Computed values

Q: What does r2SCAN+rVV10 give for a neutral Ni vacancy (VNi) in InNi₄Y [F-43m] (24-atom supercell, elemental reference states)?
A: The formation energy E_f is 1.55 eV.

Q: What does PBEsol give for HgAg₂GeSSe₃ [Cm] (remark: doubtful: the gap is so narrow that the bands may be crossed or inverted)?
A: The computed smallest direct gap is 0.035 eV.

Task: estimate the HISS result for the (100) surface of LaTi2Ga4 [I4/mmm] (3.4 Å film).
Answer: DOS within ~0.2 eV of E_F 1.057 states/eV per atom

Task: estimate the r²SCAN result for VInMgCl₆ [P312] (remark: doubtful: the run may have ended in a false, metastable or unconverged electronic or spin state).
Answer: DOS within ~0.2 eV of E_F 0.456 states/eV per atom and spin polarisation of the electronic states near the Fermi level 98.95 %

Q: What does MS-B86bl give for Bi₂Sn₂Ca [Cmcm]?
A: The DOS within ~0.4 eV of E_F is 0.424 states/eV per atom.

Q: What does BEEF-vdW give for Ni₅Cr [Amm2]?
A: The computed band gap is 0.00 eV.

Q: What does HSE12s give for a neutral Ti vacancy in TiCoAl [I4mm] (27-atom cell)?
A: The DOS within ~0.4 eV of E_F is 0.493 states/eV per atom.

Q: What does r2SCAN+SOC give for a neutral In vacancy (VIn) (site 3 of 3) in ordered In₀.₃₇₅Ga₀.₆₂₅As [P1] (32-atom supercell, elemental reference states) (remark: doubtful: it includes the strain energy of another functional's geometry)?
A: The formation energy E_f is 3.57 eV.

Task: estimate the PBEsol result for PdCeSb [P6₃/mmc].
Answer: cell length a 4.555 Å and c 7.778 Å

Task: estimate the vdW-DF-cx result for Ge₄Se₅O₃ [P1] (remark: doubtful: it includes the strain energy of another functional's geometry).
Answer: GeO₂–GeSe₂ mixing energy (P41212 endmembers as reference) 76.11 meV/atom

Q: What does MACE-MPA-0 (machine-learned potential) give for a neutral K vacancy (VK) in NbSmNaKO₅ [P4/nmm] (36-atom supercell, elemental reference states)?
A: The formation energy E_f is 2.20 eV.

Q: What does r2SCAN+D3(BJ)-ATM give for S at the O position (SO) in Cu₃Ru₄O₁₂ [Im-3] (1 out of 24)?
A: The DOS within ~0.4 eV of E_F is 0.657 states/eV per atom.

Task: estimate the HISS result for neutral antisite Si on the Ru sublattice (SiRu) in Ru₂MoZr₃Si₃ [Cm] (supercell of 27 atoms).
Answer: DOS within ~0.4 eV of E_F 0.244 states/eV per atom

Q: What does r2SCAN+rVV10 give for a neutral Sr vacancy (site 1 of 3) in BaSr3Zr4O12 [Pm] (40-atom cell)?
A: The total spin moment per cell is 2 μB and the maximum local spin moment is 0.200 μB.

Q: What does r2SCAN+D3(BJ)-ATM give for the (1 0 0) surface plane of Sc₄GeO₈ [C2/m] (5.0 Å thick)?
A: The E_surf is 1.32 J m-2.

Task: estimate the r2SCAN+D3(BJ) result for Sb at the Te position (SbTe) (next to 3 Ti) in PtTiTe₄ [P-3m1] (1 out of 16) (remark: doubtful).
Answer: DOS within ~0.4 eV of E_F 0.346 states/eV per atom